Crystal	Space group	Case	Method	Remark	Result
triclinic Ba7Sr8BiO2(O2)15	P1	-	r2SCAN meta-GGA	-	ΔHf -2.0 eV/atom
Ti3P-type Ta3Si	-	(1 0 1)-oriented surface	r2SCAN meta-GGA	-	work function 4.3 eV
cubic La3AlO	Pm-3m	(1 1 1)-oriented surface	r²SCAN+rVV10	-	work function 3.3 eV
cubic TaMn	Pm-3m	-	r2SCAN meta-GGA	-	degree of elongation of the equilibrium particle shape 1; equilibrium morphology flatness 1; Wulff area fraction of the main facet family 54 %; area-averaged γ of the equilibrium crystal shape (ECS) 3.465 J m⁻²; energy of formation of a 5 nm nanocrystal 0.248 eV/atom; sphericity of the equilibrium crystal shape 0.97
tetragonal Hf5CoSb2	I4/mcm	(3 1 0)-oriented surface	r2SCAN meta-GGA	-	surface energy σ 1.4 J m⁻²
monoclinic Cu2NiO2	C2/c	-	r2SCAN meta-GGA	-	bulk elastic modulus 83 GPa
triclinic ordered BeSn0.875Ge0.125As1.5P0.5	P1	-	r²SCANh	-	calculated bandgap 1.4 eV
rock-salt ZrN	Fm-3m	(100) surface, slab: large	the study of adsorption in HSE06 (starting from r²SCAN's structures)	-	HSE06-calculated oxygen adsorption energy ΔE_O -0.834 eV
NaCa8SmTi10Si10O50	P1	-	HSE06 hybrid DFT	4f levels left out	calculated SOC-corrected band gap 4.69 eV
ternary skutterudite Co2Ge3Se3	-	ISPIN = 1	r²SCAN+rVV10	-	calculated smallest direct band-gap energy Eg,dir 0.77 eV
orthorhombic LaRuGa2	Pnma	-	r²SCAN+rVV10	-	volume 20 Å3/atom
tetragonal LaCuAl3	I4mm	-	r2SCAN meta-GGA	-	bulk elastic modulus 86 GPa
orthorhombic CaTi2O5	Pmmn	(0 1 0)-oriented surface	r2SCAN meta-GGA	-	surface energy σ 0.8 J m⁻²
PbZrO3	Pbam	-	a fit to the RPA's screening (on r²SCAN's bands)	-	inverse screening length 1.34 Å⁻¹
cubic Zr2TcCo	Fm-3m	-	r2SCAN meta-GGA	-	modulus of rigidity 74 GPa; Young's modulus E 192 GPa
orthorhombic ZnGeO3	Pnma	Ca_Ge	the study of a defect (r²SCAN, against HSE06's band edges, with one trapped carrier's self-interaction removed)	-	defect formation enthalpy at mid-gap EF under the growth conditions most favourable to the defect 3.98 eV